Crystal	Symmetry	System	Functional	Work function Φ [eV]	experimental value
CoScSi	Pnma	(201) surface plane	r²SCAN	3.83	-
Bi4MgNi2	Cmcm	(001) surface plane, no spin	r²SCAN+rVV10	3.99	-
BrIrPr	P-3m1	(0001) surface plane	r²SCAN+rVV10	4.73	-
Ag3BiTe4	P-1	(1-11) surface	r²SCAN+rVV10	4.97	-
NbPt	Pmma	(100) surface plane	r²SCAN	4.68	-
Co2Hf4In5	Pbam	(100) surface plane	r²SCAN	4.24	-
GeV5	Cmmm	(100) surface plane	r²SCAN	4.88	-
Nb4Sn3	I4/mmm	(001) surface plane	r²SCAN	4.51	-
Al2IrMn	P4/mmm	(101) surface plane	r²SCAN	4.09	-
LaSm3	P6_3/mmc	(10-10) surface plane	r²SCAN	3.10	-
Ca2Pd3	Immm	(011) surface plane	r²SCAN	2.94	-
Ga2NTa4	Pbam	(010) surface plane	r²SCAN	4.17	-
AlCo3Mn2	P-3m1	(11-20) surface plane	r²SCAN	4.56	-
Nb3Ru4Zn	P4/mmm	(111) surface	r²SCAN	4.08	-
CdLa2Pd3	Pnma	(114) surface plane	r²SCAN	3.33	-
Nb3NiSi3	C2/m	(10-1) surface plane, no spin	r²SCAN	4.14	-
ZrBi	Cmcm	(010) surface	r²SCAN	4.34	-
BMnSi	P2_1/m	(001) surface plane	r²SCAN	4.47	-
AlCoNi6	P4/mmm	(112) surface plane	r²SCAN	4.90	-
CaMgAg	Pnma	(112) surface	r²SCAN+rVV10	3.41	-
NiRh3	P63/mmc	(20-21) surface	r²SCAN	4.93	-
Sc2RuZn3	R-3m	(01-12) surface	r²SCAN+rVV10	3.76	-
Cu2La3	R-3	(10-11) surface plane	r²SCAN	3.01	-
BaB6	Pm-3m	(211) surface	r²SCAN	3.41	BaB6 (Pm-3m): work function 3.5 eV (thermionic emission)
Ni2O9V4	P-3c1	(10-14) surface plane	r²SCAN+rVV10	4.71	-
Pt3Ta	Pmmn	(001) surface plane	r²SCAN+rVV10	5.32	-
Ag3Au3In	P6_3/m	(11-20) surface plane	r²SCAN	4.55	-
CuOZr6	P-1	(1-11) surface plane	r²SCAN+rVV10	3.66	-
Nb2Cr2C3	C2/m	(201) surface	r²SCAN+rVV10	3.94	-
IrNi3Sc4	Im-3m	(211) surface plane, no spin	r²SCAN	3.36	-
Zr2VAl3	R-3m	(02-21) surface	GGA-PBEsol	3.87	-
TiV4W	C2/m	(310) surface plane	r²SCAN	4.58	-